Simulation summary

1. chalcopyrite Sb$_{2}$SiZn: r2SCANh net moment 0.00 μB/atom
2. trigonal Cr$_{2}$O$_{6}$VZr in P$\bar{3}$1c, #163: r2SCAN largest atomic moment 2.37 μB, magnetisation 0.00 T, lead of parallel spins over the best other order -175 meV per magnetic atom
3. SmYbHf2Si8C3N11 in P1: HSE06 (remark: 4f levels left out) calculated least direct gap 2.16 eV
4. hexagonal N$_{2}$WZn in P6$_{3}$/mmc, #194: derived from AMSET without the carriers' screening of phonons (r2SCAN's bands fitted to HSE06's, with spin-orbit coupling), and from the phonons' Boltzmann equation (r2SCAN) peak figure of merit with holes at 600 K for the lattice scaled from 300 K 0.060
5. spinel magnesium chromite: r2SCAN+U energy of formation -2.62 eV/atom; vs observed: formation enthalpy = -1783.6 kJ/mol (picrochromite, 298.15 K)
6. orthorhombic CN$_{2}$Ti$_{4}$ in Cmmm, #65, spin-orbit: if heavy: r2SCAN logarithmic mean energy of the phonons that couple 39.2 meV, product of λ and the phonons' mean square energy in r2SCAN, with any correction for spin-orbit coupling 604 meV²
7. tetragonal As$_{3}$Cu$_{2}$Mn$_{3}$(001) surface in I4/mmm, #139: r2SCAN surface energy 0.61 J/m2
8. AgScSe2 in P-3m1: r2SCAN energy of formation -1.28 eV/atom
9. rhombohedral ordered In$_{0.75}$Ga$_{0.25}$S in R3m, #160: r2SCAN electronic permittivity by r2SCAN 6.22
10. orthorhombic Al$_{4}$Cu in Cmmm, #65: r2SCAN width of the hyperbolic range of photon energy 0.00 eV, chroma C* 3, lightness L* 90, redness a* 0.00, yellowness b* -3, least plasma energy over polarisations 7.70 eV
11. BaCeO3 in Pnma: r2SCAN, Reuss's bound at 300 K Reuss bulk modulus at 300 K by r2SCAN 115.2 GPa
12. trigonal Ba$_{2}$C$_{7}$N$_{2}$ in P$\bar{3}$m1, #164: r2SCAN density 3.89 g/cm³, energy above competing phases 20 meV/atom, cohesive energy 6.50 eV/atom, states at Fermi level 0.11 per eV per atom